A Ti atom (bonded to 5 N at 1.92 to 2.14 Å; 2.2 Å from the defect's centre; 0.3 Å into the electrode from the electrode's outer plane) at an O vacancy (1.9 Å into the amorphous ZrO2 from the electrode's outer plane) in a stack of sandwich of non-crystalline ZrO₂ between TiN(001) slabs (oxygen content raised by 5.2 atoms per nm²) was studied in PBEsol ΔSCF on r2SCAN geometries (remark: atoms' shifts narrowly missed their lab check; one small model of the interface; a lower structure may be missing), where its Ti 2p chemical shift relative to the same atom in the absence of the defect equals -0.62 eV, its initial-state Ti 2p binding energy shift relative to the same atom in the defect-free structure equals -0.51 eV and its final-state contribution to the Ti 2p core-level shift relative to the same atom without the defect equals -0.11 eV.

A Ti atom (bonded to 1 O at 2.03 Å, 1 H at 2.06 Å, 1 C at 2.13 Å and 3 Al at 2.71 to 3.05 Å; bonded to the added H; in the electrode's outer plane) at interstitial H (1.8 Å into the monoclinic HfO2(001) from the electrode's outer plane) in a stack of monoclinic HfO₂(001) sandwiched between Ti₃AlC(001) electrodes was studied in LAK ΔSCF on r2SCAN geometries (remark: atoms' shifts narrowly missed their lab check; one small model of the interface; the stack's own moments are left out), where its Ti 2p chemical shift relative to the same atom in the absence of the defect equals 0.02 eV.